DFT results

Calculations on monoclinic P6Sc2Sr3U in C2/m, No. 12 with r2SCAN shifted to the HSE06 gap yield a refractive index n for 589 nm light polarised almost normal to the a–b plane of 3.67, a real part of the refractive index for E ∥ b at 589 nm of 4.07 and a principal refractive index at 589 nm (8° from a) of 4.21.
With r2SCAN+rVV10 shifted to the HSE06 gap, we obtain for triclinic C24H32Lu2O22 in P-1, No. 2 a principal refractive index at 589 nm (31° from a) of 1.59, a refractive index at 589 nm for light polarized at 29° to b of 1.77 and a refractive index n for 589 nm light polarised at 21° to the c axis of 1.92.
With r2SCAN shifted to the HSE06 gap + spin-orbit coupling, we obtain for trigonal MoS2Se4W2 in P3m1, No. 156 a refractive index perpendicular to the c axis at 589 nm of 4.61 and a c-axis refractive index at 589 nm of 3.17.
With r2SCAN+rVV10 shifted to the HSE06 gap, we obtain for monoclinic C20H12CuN2O4 in C2/c, No. 15 a principal refractive index at 589 nm (38° from a) of 1.68, a real part of the refractive index for E ∥ b at 589 nm of 1.89 and a refractive index n for 589 nm light polarised at 39° to the c axis of 2.10.
Calculations on Ba3MgRuIrO9 in P-3m1 with r2SCAN shifted to the HSE06 gap yield a refractive index perpendicular to the c axis at 589 nm of 1.34 and a c-axis refractive index at 589 nm of 2.22.
With r2SCAN shifted to the HSE06 gap, we obtain for triclinic F6IrSr in P-1, No. 2 a principal refractive index at 589 nm (36° from a) of 1.68, a refractive index n for 589 nm light polarised at 42° to the c axis of 1.77 and a refractive index at 589 nm for light polarized at 18° to b of 1.83.
Calculations on trigonal CuMn2O6 in P-31m, No. 162 with r2SCAN+U+rVV10 shifted to the HSE06 gap yield a refractive index perpendicular to the c axis at 589 nm of 3.82 and a c-axis refractive index at 589 nm of 2.58.
Calculations on monoclinic PuS3Tl2 in P21/m, No. 11 with r2SCAN+rVV10 shifted to the HSE06 gap yield a refractive index n for 589 nm light polarised at 22° to the c axis of 2.96, a principal refractive index at 589 nm (17° from a) of 3.04 and a real part of the refractive index for E ∥ b at 589 nm of 3.71.